{"formula": "OH-terminated α-cristobalite SiO2(101) bearing 4.9 single Si–OH groups per square nanometer", "case": "C atom (bonded to 3 H and Al; C-Al 1.99 Å; one of 2 alike) of intact adsorbed AlMe3, coverage 0.61 × 10¹⁴ cm⁻²", "xc": "PBEsol ΔSCF on r²SCAN+rVV10 geometries", "remark": "its lab check passed, but had no case like this", "C 1s core ionization energy (relative to the vacuum level of the surface with no adsorbate, calibrated using one experimental peak) [eV]": 288.60}
{"formula": "Ru(0001) with a quarter monolayer of atomic oxygen adsorbed at hcp hollows in a (2×2) arrangement", "case": "C atom (bonded to 3 H and N; one of 8 alike) of intact adsorbed Hf(NMe2)4, coverage 0.99 × 10¹⁴ cm⁻²", "xc": "RPBE ΔSCF on r²SCAN+rVV10 geometries", "remark": "its lab check passed, but had no case like this", "Fermi-referenced C 1s XPS binding energy calibrated to a single measured peak [eV]": 285.00}
{"formula": "clean m-HfO2(001)", "case": "C atom (in C2H6Al; bonded to 3 H and Al) of reacted AlMe3 (split into C2H6Al (on Hf and O) and CH3 (on Hf)), coverage 0.95 × 10¹⁴ cm⁻²", "xc": "r²SCAN ΔSCF on r²SCAN+rVV10 geometries", "remark": "its lab check passed, but had no case like this; the surface is metastable, as it has a lower form; other products may be lower", "C 1s core ionization energy (relative to the vacuum level of the surface with no adsorbate, calibrated using one experimental peak) [eV]": 288.93}